Simulation summary

[LAK on r2SCAN geometries] low-density amorphous InGaZnO4 (5.53 g/cm³), O atom (bonded to 2 In, 1 Ga and 1 Zn; 3.28 Å from the defect) at an O vacancy (charge 0; the missing O was bonded to 2 In and 2 Ga; nearest metals Ga at 1.7 Å, In at 1.8 Å, In at 2.4 Å, Ga at 2.5 Å and In at 3.3 Å) (remark: such values missed their lab check; a learned potential made the glass): ¹⁷O quadrupole coupling constant (C_Q) = 3.41 MHz
[r²SCAN] Si dangling bond (backed by one Ge, one O and one Si) with As in place of the Si near the interface of HfO2/SiO2 on Si0.75Ge0.25(001) strained to Si, 0.6 Å into the Si0.75Ge0.25 from interface 1, the upper (001) face of Si0.75Ge0.25 against SiO2 (remark: one site in one model; one charge is only metastable; the same calculation in HSE06 missed its lab check): 0/-1 CTL relative to the Si0.75Ge0.25 VBM = 0.87 eV, 0/-2 CTL relative to the Si0.75Ge0.25 VBM = 0.79 eV, -1/-2 CTL relative to the Si0.75Ge0.25 VBM = 0.71 eV
[r²SCAN] cubic In2O3 (Ia-3) doped with 1.9×10²¹ cm⁻³ H (4.17% of the O sites), periodic array of neutral dopants, at the undoped r2SCAN lattice, no spin-orbit coupling (remark: not checked against measurements): folding-corrected band slope dE/dk at the Fermi surface relative to the undoped band's = 0.83, spectral weight of the unfolded band at the Fermi surface = 82 %, fraction of the band's weight on hydrogen at the Fermi surface = 1.0 %, site-projected band weight at the Fermi surface (replaced atom, before doping) = 1.9 %
[GGA-PBEsol] the (20-23)[1-210] symmetric tilt grain boundary in hcp Os (remark: the same calculation in r2SCAN missed its lab check): interfacial energy of the grain boundary = 2.369 J/m^2
[GGA-PBEsol] a single Al adatom at an A step (with a square microfacet) of Cu(111): adatom energy at the step bottom relative to the terrace = -0.843 eV
[detailed balance with unit sticking on r2SCAN+rVV10//rev-vdW-DF2] Al(CH3CH(CH2)CH3)3/NiAl(110) (Al/Ni-terminated) (remark: the same calculation in rev-vdW-DF2 missed its lab check on binding energies; some starts fell apart, so it may be short-lived): log10 of the thermal desorption rate constant k_des in s⁻¹ at 200 °C = 4.4, log10 of the thermal desorption rate constant k_des in s⁻¹ at 300 °C = 6.9, log10 of the thermal desorption rate constant k_des in s⁻¹ at 400 °C = 8.6
[r2SCAN+rVV10] NaCl-type MgO, (001) film at -1% biaxial strain, space group I4/mmm, pseudocubic axes a ≤ b (remark: this method missed its lab check; r2SCAN+rVV10 missed a lab check of how strain shifts anatase's soft mode): frequency of the soft mode polarized along a = 446 cm-1, polar soft-mode frequency ω_SM along b = 446 cm-1, wavenumber of the soft transverse optical phonon polarised along c = 388 cm-1, soft-mode share of the a-axis lattice permittivity = 1, soft-mode dielectric strength normalised to the sum over all polar phonons (E ∥ b) = 1, c-axis soft-mode contribution normalized to the c-axis ionic dielectric constant = 1
[DD-PBE0 on HSE06 geometries] beta-Ga2O3 (space group C2/m), C on O's site next to C on O's site, charge -1, spin 1/2, on the O site with 3 Ga at a mean 1.87 Å and the O site with 3 Ga at a mean 1.87 Å, about C2h symmetry: net spin magnetization summed over all C sites = 0.57 electrons, net spin magnetization summed over all Ga sites = 0.28 electrons, net spin magnetization summed over all O sites = 0.15 electrons
[r²SCAN] amorphous In-Ga oxide (In:Ga = 2:1), In atom (bonded to 6 O at 2.08 to 2.31 Å), defect-free, quenched sample 1 (remark: such values missed their lab check, which had only other elements; a learned potential made the glass): ¹¹⁵In quadrupolar coupling constant C_Q = -128 MHz, η (EFG) = 0.74
[LAK + defect scattering theory] RuAl (space group Pm-3m, cubic), vacant ruthenium site (remark: not checked against measurements): dilute-limit defect resistivity per at.% = 6.24 μΩ cm per at.%
[r2SCAN+rVV10] bare (001) face of tetragonal-phase SrTiO3, terminated by a TiO2 plane, etch step *OH + *OH → *O + H2O(g) (H2O forming from OH and a neighbouring OH; once the site has reacted with 2 HBr), 1.21 nm² cell: lower bound on ν‡, the imaginary frequency at the saddle point = 498 cm-1
[r2SCAN ΔSCF on r2SCAN+rVV10 geometries] amorphous Al2O3 surface at a coverage of 7.2 OH per nm², surface O atom (bonded to H and 2 Al; donating an H bond to O; 2.5 Å below the adsorbate-free surface's top heavy atom) beside reacted SiHCl3 (split into Cl2H2OSi (with OH from the slab, with no bond to the surface) and Cl (on Al)), coverage 0.90 per nm² (remark: its lab check passed, but had no case like this; one small patch, and a learned potential made the glass; the surface is metastable, as it has a lower form; other products may be lower): E_B(O 1s) (adsorbate-free surface E_vac = 0, calibrated to one experimental line) = 537.79 eV, O 1s binding energy shift relative to the substrate peak = 1.76 eV, ΔBE_initial(O 1s) vs. substrate peak = 1.19 eV, O 1s core-level shift from the substrate line (final-state part only) = 0.57 eV
[r²SCAN] amorphous In-Ga-Zn oxide (In:Ga:Zn = 3:1:1), In atom (bonded to 5 O; to 6 O without the defect; 2.33 Å from the defect) at an O vacancy (charge +2; the missing O was bonded to 2 In and 2 Zn; nearest metals In at 2.2 Å, In at 2.3 Å, Zn at 2.4 Å, Zn at 2.8 Å and Zn at 3.0 Å) (remark: not checked against measurements; a learned potential made the glass; without the cell's charged background, about 0.2 eV higher per unit of positive charge; with the core hole its sign may differ): initial-state In 1s core-level shift (CLS) from the mean In binding energy in the defect-free film = 0.34 eV, initial-state chemical shift of the In 1s XPS binding energy from the same atom's defect-free value = 0.35 eV
[r2SCAN+rVV10//rev-vdW-DF2] NH2NH* on Ni(111) (remark: the same calculation in rev-vdW-DF2 missed its lab check): reaction energy of formation from gaseous NH3 and gaseous H2 = 0.55 eV
[ωB97M-V//ωB97X-D3(BJ)] gas-phase release of a singly charged fluorine cation from RuF(CO)4⁺ to form Ru(CO)4 (remark: not checked against measurements): ΔE of dissociation at 0 K = 13.56 eV
[r2SCAN+rVV10] amorphous SiCN:H dielectric whose H atomic fraction is 39% (represented by Si36N22C28H54), one Xe atom, at one cell's lowest site, centred 2.79 Å from the nearest atom of the undisturbed glass, closest contact Xe to H 2.84 Å (remark: not checked against measurements; the glass is a bond-switching model): solution energy E_sol (gas-phase reference, negative = bound) = -0.35 eV, zero-point energy correction to the solution energy = 0.01 eV
[r2SCAN+rVV10] vacuum-separated Hf0.5Zr0.5O2 (101) slab containing 8 cation planes and constructed from the non-centrosymmetric orthorhombic structure (space group Pca2_1), polar axis c, Hf and Zr in alternate planes, in-plane lattice relaxed, with areas as cut, bare, faces named by its polarization as cut (remark: not checked against measurements; the film left that phase as it relaxed, and what it became depends on the search): average M–O_2c bond length on the positive polar face = 2.01 angstrom, average net atomic charge (Bader) of oxygen with 2 cation neighbors at the polarization's positive face = -1.26 e, average M–O_3c bond length on the positive polar face = 2.11 angstrom, average net atomic charge (Bader) of oxygen with 3 cation neighbors at the polarization's positive face = -1.31 e
[LAK + a wind-force scattering model] Pd2Al3 (space group P-3m1, trigonal), single Al self-diffusion hop by the vacancy mechanism, 3.05 Å jump with fractional vector 0.33, 0.67, -0.35, from the 1a Al site to the 2d Al site (remark: the same calculation in r2SCAN missed its lab check; its sign is often wrong in transition metals): wind effective charge–resistivity product K for current along the hop direction (negative if the atom is pushed with the electrons) = -104 micro-ohm cm
[HSE] 4H-SiC (space group P63mc), interstitial Si, 4H polytype, charge -1, spin 1/2, about C1 symmetry, nucleus: C with 4 Si at 1.79 to 1.94 Å, 1.85 Å from the atom with the most spin (remark: this charge is never the stable one): carbon-13 contact hyperfine coupling = 16.8 MHz, ¹³C anisotropic hyperfine parameter b (A∥ = a + 2b) = 3.71 MHz, ∫(ρ↑ − ρ↓) dV over the atom's Voronoi cell = 0.035 electrons, PAW-sphere s spin population of the atom = 0.003 electrons, PAW-sphere p spin population of the atom = 0.014 electrons
[r2SCAN+rVV10] ZrO2 (Pca2₁) doped with Ge at 6.25% of the cation sublattice, (001) film at +2% biaxial strain, one quasi-random Zr30Ge2O64 cell (remark: not checked against measurements): a-axis lattice parameter = 5.402 angstrom, unit-cell parameter b = 5.143 angstrom, unit-cell parameter c = 5.012 angstrom
[r²SCAN] amorphous In-Ga-Zn oxide (In:Ga:Zn = 1:1:2), In atom (bonded to 5 O at 2.08 to 2.16 Å), defect-free, quenched sample 3 (remark: such values missed their lab check, which had only other elements; a learned potential made the glass): ¹¹⁵In quadrupolar coupling constant C_Q = 108 MHz, η (EFG) = 0.71
[ωB97M-V//ωB97X-D3(BJ)] the gas-phase dissociative ionization e⁻ + PMe2Ph → PMePh⁺ + CH3 + 2 e⁻ (remark: not checked against measurements): thermochemical threshold at 0 K = 10.11 eV
[rev-vdW-DF2] formation of SiCl3* and H* from SiHCl3* on the Co/Si-terminated CoSi(100) slab with O preadsorbed at an areal density of 7.7 nm⁻², 1.17 nm² cell (remark: this method missed its lab check on clean surfaces' barriers; the surface itself rearranges; the layer rearranges into a lower form than its reference; an adsorbed state may be short-lived; it may split as it lands; the layer has a lower arrangement that the search missed; counts from the reactant's rearranged layer; the barrier may be too low, as DFT didn't follow the whole path): activation energy from the adsorbed reactant = 0.26 eV
[r2SCAN ΔSCF on r2SCAN+rVV10 geometries] hydroxylated α-cristobalite SiO2(101) (single silanols, 4.9 OH/nm²), C atom (in C9H22N3, which has no bond to the surface; bonded to H, N and 2 C; one of 2 alike) of reacted N,N'-diisopropyl-N'',N''-dimethylguanidine (turned into C9H22N3 (with H from the slab, with no bond to the surface)), coverage 0.61 per nm² (remark: not checked against measurements; other products may be lower): core-level C 1s binding-energy shift (relative to C bonded to H, N and 2 C in gaseous Hguan, 1.45, 1.52 and 1.53 Å from its heavy neighbours) = 1.32 eV, initial-state part of the C 1s shift (relative to C bonded to H, N and 2 C in gaseous Hguan, 1.45, 1.52 and 1.53 Å from its heavy neighbours) = 1.79 eV, final-state (screening) part of the C 1s shift (relative to C bonded to H, N and 2 C in gaseous Hguan, 1.45, 1.52 and 1.53 Å from its heavy neighbours) = -0.47 eV